Calculated properties

gaseous Hf(OMe)4(CO), name: carbonyltetramethoxohafnium by binary-encounter-Bethe (BEB) theory on G0W0 levels//ωB97X-D3(BJ) (remark: not checked against measurements) -> 70 eV total electron ionisation (EI) cross-section 27.0 Å², 100 eV total electron ionisation (EI) cross-section 27.0 Å², 200 eV total electron ionisation (EI) cross-section 22.2 Å², 500 eV total electron ionisation (EI) cross-section 13.4 Å², 1000 eV total electron ionisation (EI) cross-section 8.24 Å²
gaseous SbCl2(NiPr2), name: dichloro(diisopropylamido)antimony by binary-encounter-Bethe (BEB) theory on G0W0 levels//ωB97X-D3(BJ) (remark: not checked against measurements) -> 70 eV total electron ionisation (EI) cross-section 31.2 Å², 100 eV total electron ionisation (EI) cross-section 29.9 Å², 200 eV total electron ionisation (EI) cross-section 23.2 Å², 500 eV total electron ionisation (EI) cross-section 13.3 Å², 1000 eV total electron ionisation (EI) cross-section 8.01 Å²
gaseous Se(NH2)2, name: diamidoselenium by binary-encounter-Bethe (BEB) theory on G0W0 levels//ωB97X-D3(BJ) (remark: not checked against measurements) -> 70 eV total electron ionisation (EI) cross-section 10.1 Å², 100 eV total electron ionisation (EI) cross-section 9.69 Å², 200 eV total electron ionisation (EI) cross-section 7.53 Å², 500 eV total electron ionisation (EI) cross-section 4.35 Å², 1000 eV total electron ionisation (EI) cross-section 2.62 Å²
gaseous GaHCl, name: chlorohydridogallium by binary-encounter-Bethe (BEB) theory on G0W0 levels//ωB97X-D3(BJ) (remark: not checked against measurements) -> 70 eV total electron ionisation (EI) cross-section 7.24 Å², 100 eV total electron ionisation (EI) cross-section 6.92 Å², 200 eV total electron ionisation (EI) cross-section 5.51 Å², 500 eV total electron ionisation (EI) cross-section 3.40 Å², 1000 eV total electron ionisation (EI) cross-section 2.14 Å²
gaseous MoFCl3, name: trichlorofluoromolybdenum by binary-encounter-Bethe (BEB) theory on G0W0 levels//ωB97X-D3(BJ) (remark: not checked against measurements) -> 70 eV total electron ionisation (EI) cross-section 15.7 Å², 100 eV total electron ionisation (EI) cross-section 15.3 Å², 200 eV total electron ionisation (EI) cross-section 12.3 Å², 500 eV total electron ionisation (EI) cross-section 7.26 Å², 1000 eV total electron ionisation (EI) cross-section 4.42 Å²
gaseous MoO2Et, name: ethyldioxomolybdenum by binary-encounter-Bethe (BEB) theory on G0W0 levels//ωB97X-D3(BJ) (remark: not checked against measurements) -> 70 eV total electron ionisation (EI) cross-section 13.9 Å², 100 eV total electron ionisation (EI) cross-section 13.8 Å², 200 eV total electron ionisation (EI) cross-section 11.3 Å², 500 eV total electron ionisation (EI) cross-section 6.85 Å², 1000 eV total electron ionisation (EI) cross-section 4.20 Å²
gaseous MnH(CO)4, name: tetracarbonylhydridomanganese by binary-encounter-Bethe (BEB) theory on G0W0 levels//ωB97X-D3(BJ) (remark: not checked against measurements) -> 70 eV total electron ionisation (EI) cross-section 15.9 Å², 100 eV total electron ionisation (EI) cross-section 16.4 Å², 200 eV total electron ionisation (EI) cross-section 14.2 Å², 500 eV total electron ionisation (EI) cross-section 9.05 Å², 1000 eV total electron ionisation (EI) cross-section 5.68 Å²
gaseous IrF2, name: iridium difluoride by binary-encounter-Bethe (BEB) theory on G0W0 levels//ωB97X-D3(BJ) (remark: not checked against measurements) -> 70 eV total electron ionisation (EI) cross-section 8.24 Å², 100 eV total electron ionisation (EI) cross-section 8.42 Å², 200 eV total electron ionisation (EI) cross-section 7.29 Å², 500 eV total electron ionisation (EI) cross-section 4.63 Å², 1000 eV total electron ionisation (EI) cross-section 2.90 Å²
gaseous W(NO), name: nitrosyltungsten by binary-encounter-Bethe (BEB) theory on G0W0 levels//ωB97X-D3(BJ) (remark: not checked against measurements; a ground state's spin is unsure; spin-contaminated) -> 70 eV total electron ionisation (EI) cross-section 10.7 Å², 100 eV total electron ionisation (EI) cross-section 10.3 Å², 200 eV total electron ionisation (EI) cross-section 8.20 Å², 500 eV total electron ionisation (EI) cross-section 4.86 Å², 1000 eV total electron ionisation (EI) cross-section 2.96 Å²
gaseous SbCl3(OMe2), name: trichloro(dimethyl ether)antimony by binary-encounter-Bethe (BEB) theory on Hartree-Fock orbitals with an ωB97M-V threshold (remark: not checked against measurements) -> 70 eV total electron ionisation (EI) cross-section 20.0 Å², 100 eV total electron ionisation (EI) cross-section 19.4 Å², 200 eV total electron ionisation (EI) cross-section 15.2 Å², 500 eV total electron ionisation (EI) cross-section 8.79 Å², 1000 eV total electron ionisation (EI) cross-section 5.30 Å²
gaseous CHF2CHF, name: 1,2,2-trifluoroethyl radical by binary-encounter-Bethe (BEB) theory on G0W0 levels//ωB97X-D3(BJ) (remark: not checked against measurements) -> 70 eV total electron ionisation (EI) cross-section 7.14 Å², 100 eV total electron ionisation (EI) cross-section 7.57 Å², 200 eV total electron ionisation (EI) cross-section 6.82 Å², 500 eV total electron ionisation (EI) cross-section 4.44 Å², 1000 eV total electron ionisation (EI) cross-section 2.81 Å²
gaseous SbH, name: antimony monohydride by binary-encounter-Bethe (BEB) theory on G0W0 levels//ωB97X-D3(BJ) (remark: not checked against measurements) -> 70 eV total electron ionisation (EI) cross-section 5.54 Å², 100 eV total electron ionisation (EI) cross-section 4.92 Å², 200 eV total electron ionisation (EI) cross-section 3.43 Å², 500 eV total electron ionisation (EI) cross-section 1.82 Å², 1000 eV total electron ionisation (EI) cross-section 1.06 Å²